First-principles data

PBEsol+U run on CdZn₅S₆ (P3m1, trigonal) finished: theoretical Eg = 1.83 eV
GLLB-SC run on Sr₂ZnN₂ (I4/mmm, tetragonal), -1% equibiaxial strain in (001) finished: theoretical Eg = 2.32 eV
PBE0 run on MgZn₄S₅ (R3m, rhombohedral), +3% biaxial strain in (0001), no Poisson relaxation finished: theoretical Eg = 3.70 eV
HSE06@PBE run on Zr3HfO8 (Amm2), -3% uniaxial strain along [100] finished: theoretical Eg = 6.10 eV
DFT-PBE run on WCrCN (I-4m2, tetragonal), at 2 gigapascals finished: theoretical Eg = 0.00 eV
mBJ run on Al₂PAs (R3m, rhombohedral), [11-20] axis strained uniaxially by +1.5% finished: theoretical Eg = 2.06 eV
DFT-r2SCAN run on ZnSiO3 (Ibam) finished: theoretical Eg = 3.96 eV
PBE0@PBE run on GaAlN₂ (P3m1, trigonal), P3m1 chemical order, 17% hetero-pairs finished: theoretical Eg = 4.38 eV
BLYP run on Si3H, sheet, +2% biaxial strain in its plane finished: theoretical Eg = 1.05 eV
DFT (LDA) run on In₂GaAlO₆ (P-6m2, hexagonal), +3% strain along [11-20], no Poisson relaxation finished: theoretical Eg = 1.78 eV
DFT-PBE run on ThCr2Si2-type LaCo₂Si₂ (I4/mmm, tetragonal) finished: theoretical Eg = 0.00 eV
RPBE run on B2 CoSi finished: theoretical Eg = 0.00 eV